Ge(111) with 100% of its topmost atoms present as Ge–H (one H each), gain peak (mostly the Ge-H stretch of GeH bonded to three Ge) in the infrared difference spectrum (after less before, reacting groups only, field normal to the surface, 20 cm-1 line width) of the step Ge-H* + Hf(NMe2)4 → Ge-Hf(NMe2)3* + HNMe2, supercell cross-section 1.2 nm² by r2SCAN+rVV10 (remark: not checked against measurements; the product may have lower forms) -> infrared intensity gained (per cell, as that of one line of the same height) 65 km/mol
hydroxylated α-Al2O3(1-102), with 4.1 terminal OH and 4.1 bridging OH per nm², gain peak (mostly the O-H stretch of hydrogen-bonded OH bonded to three Al; the higher in wavenumber of 2 such) in the infrared difference spectrum (after less before, reacting groups only, field normal to the surface, 20 cm-1 line width) of the step O-H* + HfCl4 → O-HfCl3* + HCl, 1.2 nm² cell by r2SCAN+rVV10 (remark: not checked against measurements; the product may have lower forms) -> infrared intensity gained (per cell, as that of one line of the same height) 98 km/mol
clean silicon (100) surface with p(2×2) dimer buckling, gain peak (mostly the antisymmetric deformation of CH3 bonded to N) in the infrared difference spectrum (after less before, reacting groups only, field normal to the surface, 20 cm-1 line width) of the step HfCp(NMe2)3 → Hf(C5H5)(NMe2)2* + NMe2*, supercell cross-section 1.2 nm² by r2SCAN+rVV10 (remark: not checked against measurements; the product may have lower forms) -> infrared intensity gained (per cell, as that of one line of the same height) 5.5 km/mol
hydroxylated m-HfO<sub>2</sub>(-111) with 2.3 terminal and 2.3 bridging OH groups per nm², gain peak (mostly the C-H stretch of CH bonded to two C and Hf; the higher in wavenumber of 2 such) in the infrared difference spectrum (after less before, reacting groups only, field normal to the surface, 20 cm-1 line width) of the step O-H* + HfCp2Cl2 → O-Hf(C5H5)2Cl* + HCl, supercell cross-section 1.3 nm² by r2SCAN+rVV10 (remark: not checked against measurements; other bonds also changed, which the equation doesn't show; the product may have lower forms) -> infrared intensity gained (per cell, as that of one line of the same height) 2.6 km/mol
OH-terminated amorphous SiO<sub>2</sub> (4.1 OH nm⁻²), gain peak (mostly the O-H stretch of hydrogen-bonded OH bonded to Si; the lower in wavenumber of 2 such) in the infrared difference spectrum (after less before, reacting groups only, field normal to the surface, 20 cm-1 line width) of the step O-H* + SiMe3(NC4H8) → O-SiMe2(NC4H8)* + CH4, supercell cross-section 1.5 nm² by r2SCAN+rVV10 (remark: not checked against measurements; one small patch, and a learned potential made the glass; the product may have lower forms) -> infrared intensity gained (per cell, as that of one line of the same height) 220 km/mol
OH-terminated amorphous InGaZnO<sub>4</sub> (6.9 OH nm⁻²), gain peak (mostly the O-H stretch of hydrogen-bonded OH bonded to two Zn) in the infrared difference spectrum (after less before, reacting groups only, field normal to the surface, 20 cm-1 line width) of the step O-H* + Si(OEt)4 → O-Si(OEt)3* + EtOH, supercell cross-section 1.2 nm² by r2SCAN+rVV10 (remark: not checked against measurements; one small patch, and a learned potential made the glass; the product may have lower forms) -> infrared intensity gained (per cell, as that of one line of the same height) 100 km/mol
bare Mo(110), gain peak (mostly the umbrella of CH3 bonded to C; the 2nd highest in wavenumber of 3 such) in the infrared difference spectrum (after less before, reacting groups only, field normal to the surface, 20 cm-1 line width) of the step ZnEt2 → ZnEt* + Et*, 1.1 nm² cell by r2SCAN+rVV10 (remark: not checked against measurements; the product may have lower forms) -> infrared intensity gained (per cell, as that of one line of the same height) 1.4 km/mol
β-Si<sub>3</sub>N<sub>4</sub>(0001) functionalized with NH<sub>2</sub> at 6.0/nm² and NH at 6.0/nm², gain peak (mostly the N-H stretch of hydrogen-bonded NH bonded to two Si) in the infrared difference spectrum (after less before, reacting groups only, field normal to the surface, 20 cm-1 line width) of the step Ru(chd)(CO)3 → Ru(chd)(CO)2* + CO (chd = 1,3-cyclohexadiene), supercell cross-section 1.5 nm² by r2SCAN+rVV10 (remark: not checked against measurements; the product may have lower forms) -> infrared intensity gained (per cell, as that of one line of the same height) 9.4 km/mol